Calculated properties

(100)-oriented Ca2CuFeO3S surface (space group P4/nmm), 5.6-Å-thick slab by DFT (PBEsol) → mean distance to the nearest neighbour 2.064 Å, distance between the film's outermost nuclei 4.353 Å, shortest distance between two atoms 1.837 Å
(110)-oriented TiMnFeCo surface (space group F-43m), 8.1-Å-thick slab by DFT (r2SCAN) (remark: doubtful) → mean distance to the nearest neighbour 2.473 Å, distance between the film's outermost nuclei 6.452 Å, shortest distance between two atoms 2.431 Å
CoSeBr (space group Pmmn), sheet, 1 layer by r2SCAN+rVV10 → mean distance to the nearest neighbour 2.360 Å, height between the outermost atoms 5.452 Å, lattice constant a 3.460 Å, lattice constant b 4.694 Å
Hg2ZnTe3 (space group Cc), (010) surface, 6.8 Å film by hybrid DFT (HSE06) → mean distance to the nearest neighbour 2.672 Å, distance between the film's outermost nuclei 4.971 Å, shortest distance between two atoms 2.601 Å
(11-20)-oriented EuCdPb surface (space group P63mc), 5.0-Å-thick slab by DFT (PBEsol) → mean distance to the nearest neighbour 3.029 Å, distance between the film's outermost nuclei 2.690 Å, shortest distance between two atoms 3.001 Å
(110)-oriented magnesium boron nitride surface (space group P4/mmm), 4.4-Å-thick slab by hybrid DFT (HSE06) → mean distance to the nearest neighbour 1.743 Å, distance between the film's outermost nuclei 2.307 Å, shortest distance between two atoms 1.347 Å
MgY2Sc, thin film exposing the (110) face, ≈7 Å thick, Mg → Cd substitution at the outermost Mg sites by DFT (PBEsol) → mean distance to the nearest neighbour 3.144 Å, height between the outermost atoms 4.890 Å, distance from a replaced site to the nearest atom of the rest of the film 3.110 Å
Mn8N, (111) film, about 8 Å thick, with Fe for the outermost Mn by DFT (PBEsol) (remark: doubtful) → mean distance to the nearest neighbour 2.000 Å, height between the outermost atoms 6.274 Å, distance from a replaced site to the nearest atom of the rest of the film 1.844 Å